Simulation summary

- c-boron nitride, nitrogen vacancy ($\mathrm{V_{N}}$), charge 0, spin 1/2, about D2d symmetry, nucleus: N with 4 B at 1.53 to 1.56 Å, 1.53 Å from the atom with the most spin, mean of 8 alike: HSE06 isotropic ¹⁴N hyperfine coupling a 6.26 MHz, axial ¹⁴N hyperfine coupling b (A∥ = a + 2b) 0.94 MHz, quadrupole coupling eQVzz/h of ¹⁴N 0.21 MHz, field-gradient asymmetry η 0.71, net spin on the atom (in its Voronoi cell) 0.016 electrons, net s spin on the atom (in its PAW sphere) 0.002 electrons
- ruthenium monoaluminide (Pm-3m, no. 221), suspended (111)-oriented film, 0.43 nm in thickness,, atomic layers: 5, termination: Al on both faces: r2SCAN (remark: magnetic here, unlike the bulk, perhaps spuriously; functionals differ widely on its moments) density of states at the Fermi level 0.917 states/(eV atom)
- RuOF adsorbed on N-precovered Ru(0001) with 5.9 N atoms per nm², cell cross-section 1.02 nm^2: r2SCAN+rVV10//rev-vdW-DF2 (remark: the same calculation in rev-vdW-DF2 missed its lab check on clean surfaces; may be bound too weakly, as this method favours another spin) adsorption energy (negative if bound) -4.29 eV, change in adsorption energy from the clean surface (positive if weaker) 1.00 eV
- O at the Σ13 (431)[-111] STGB in fcc Cu, 1 solute atom per 0.98 nm²: r2SCAN (remark: only its sign was checked against measurements) Rice-Wang change in the work of separation per solute atom (negative if embrittling) (solute at its most stable site on either fracture surface) -0.87 eV, change in the work of separation per area (solute at its most stable site on either fracture surface) -0.14 J/m²
- bare NiAl(110), Cl atom (bonded to Ti, and to Al of the surface; one of 4 alike) of intact adsorbed TiCl4, coverage 1.08 per nm²: r2SCAN ΔSCF on r2SCAN+rVV10 geometries (remark: its lab check passed, but had no case like this) core-level Cl 2p3/2 binding energy (from the Fermi level, calibrated to one measured line) 198.75 eV
- vacuum-separated Hf$_{0.5}$Zr$_{0.5}$O$_{2}$ (101) slab containing 6 cation planes and constructed from the tetragonal structure (space group P42/nmc), indexed on a 3.6 × 3.6 × 5.2 Å cell, Hf and Zr in alternate planes, bare, doped with 1 Si for Hf per 45 Å² cell, dopants in the second cation layer: r2SCAN on r2SCAN+rVV10 geometries (remark: not checked against measurements) solution energy (taking up α-cristobalite and giving off monoclinic HfO2) 0.734 eV per Si, change on doping in the vacuum-level step (face near the dopants minus far face) 0.18 eV
- the gas-phase dissociation SnHEt → SnH + C2H5: ωB97M-V//ωB97X-D3(BJ) (remark: not checked against measurements) bond dissociation energy at 0 K 2.10 eV
- gas-phase ligand exchange SiH2I2 + SiH2Cl2 → SiH2ClI + SiH2ClI: transition-state theory with Eckart tunneling on CCSD(T)//ωB97X-D3(BJ) (remark: not checked against measurements; its basis overbinds saddles with such heavy atoms, so the barrier is probably too low) log10 of the rate constant in cm³ molecule⁻¹ s⁻¹ (100 °C, high-pressure limit) -36.8, log10 of the rate constant in cm³ molecule⁻¹ s⁻¹ (200 °C, high-pressure limit) -32.1, log10 of the rate constant in cm³ molecule⁻¹ s⁻¹ (300 °C, high-pressure limit) -29.1, log10 of the rate constant in cm³ molecule⁻¹ s⁻¹ (400 °C, high-pressure limit) -26.9
- atomic F adsorbed on bare TaC(100), coverage 0.78 per nm²: RPBE shortest bond from adsorbate F to surface Ta 1.94 Å
- O-site N dopant in amorphous InGaZnO (In/Ga/Zn = 1/1/4), O site, d(O–Zn) = 1.87, 1.92, 1.93 Å and d(O–In) = 2.24 Å in the defect-free cell: HISS (remark: a learned potential made the glass; not checked against measurements, and a related check on crystals missed; one site in one model) transition level below conduction band (+1/-1) 1.01 eV, transition level above valence band (+1/-1) 2.20 eV
- CH$_{3}$CH(CH$_{3}$)NHCCH on the Co/Si-terminated (100) surface of CoSi: RPBE//rev-vdW-DF2 (remark: the same calculation in rev-vdW-DF2 missed its lab check on binding energies) harmonic free energy of adsorption at 10 Pa (200 °C) -0.40 eV, harmonic free energy of adsorption at 10 Pa (300 °C) -0.10 eV, harmonic free energy of adsorption at 10 Pa (400 °C) 0.20 eV
- the gas-phase ion-pair formation e⁻ + GeHF2Cl → GeHFCl⁺ + F⁻ + e⁻: CCSD(T)//ωB97X-D3(BJ) (remark: not checked against measurements) thermochemical threshold energy at 0 K 10.62 eV
- gaseous TaF4(NCO), name: tetrafluoro(isocyanato)tantalum: ωB97M-V//ωB97X-D3(BJ) change in the cation's energy on relaxing from the neutral's geometry -1.34 eV, change in the anion's energy on relaxing from the neutral's geometry -0.53 eV
- Ga$_{4}$NiY (Cmcm, no. 63), r2SCAN cell and atomic positions, with b > c > a: LAK + Boltzmann transport with a constant mean free path (remark: not checked against measurements) transverse orbital magnetoresistance Δρ/ρ (averaged over three axes, with field times mean free path at 100 T nm) 2.5 %, transverse orbital magnetoresistance Δρ/ρ (averaged over three axes, with field times mean free path at 1000 T nm) 50 %, longitudinal orbital magnetoresistance Δρ/ρ (averaged over three axes, with field times mean free path at 100 T nm) 1.3 %, longitudinal orbital magnetoresistance Δρ/ρ (averaged over three axes, with field times mean free path at 1000 T nm) 20 %
- Σ31 (7-32)[11-2] symmetric tilt grain boundary in CsCl-type IrAl: PBEsol + Landauer transport (remark: the same calculation in r2SCAN missed its lab check on pure metals' clean boundaries) specific resistance 6.98 fΩ m², mean electron reflection probability 69.7 %, Landauer conductance per area 0.09979 ×10¹⁵ S/m²
- amorphous InGaZnO4 of low density (5.53 g/cm³), Ga atom (bonded to 4 O; 3.32 Å from the defect) at an O vacancy (charge 0; the missing O was bonded to 2 In and 1 Ga; nearest metals Ga at 1.2 Å, In at 1.8 Å, In at 2.6 Å, Ga at 3.3 Å and Zn at 3.6 Å): LAK on r2SCAN geometries (remark: such values missed their lab check; a learned potential made the glass) quadrupole coupling C_Q of ⁷¹Ga 11.9 MHz